First-principles data

Calculations on intermetallic NdNi₂Al₅ (Immm, no. 71) with PBEsol yield a magnetic moment of 0.43 μB/atom.

Calculations on the indium bismuth selenide InBiSe₂ (C2/c, no. 15) with PBEsol yield a density of electronic states g(E) within roughly 0.2 eV on either side of the Fermi level of 0.190 states/eV per atom.

With PET-OMAD-S (machine-learned potential), we obtain for RbNa2Tl3I6 (C2/m) a lowest zone-center optical phonon frequency (negative if imaginary) of 24.48 cm^-1.

Calculations on Sr2Cu2O5 (Pbam) (-2% uniaxial strain along [001]) with HSE06 (remark: doubtful) yield a theoretical minimum direct band gap of 0.943 eV.

Measurements on GeS2 (amorphous) find a Debye temperature of 170 K (low-temperature limit). Calculations on GeS₂ (P3₁21, no. 152) with r2SCAN yield an elastic Debye temperature θD of 261.3 K.

With SevenNet-0 (machine-learned potential), we obtain for CuCrTe2 (R-3m) a volume of 27.1 A^3/atom.

Calculations on alpha-SnO (P4/nmm) (+3.6% shear strain between [001] and [110]) with r2SCAN+D3(BJ) yield a strain energy per atom of 2.185 meV per atom and a tangential stress of 1.136 GPa.

With PBEsol, we obtain for Ca₂LaPt₂PdGe₃ (Amm2, no. 38) (on the lattice of Ca2LaPt2PdSn3) a density of electronic states g(E) within roughly 0.2 eV on either side of the Fermi level of 0.548 states/eV per atom, an arithmetic mean of the Voigt and Reuss shear moduli of 17.54 GPa, a polycrystalline Young's modulus (Hill) of 46.56 GPa, a Poisson's ratio (Voigt–Reuss–Hill average) of 0.327, a longitudinal wave velocity of the polycrystalline aggregate of 2.961 km s⁻¹ and a speed of sound (shear waves, polycrystal) of 1.501 km s⁻¹.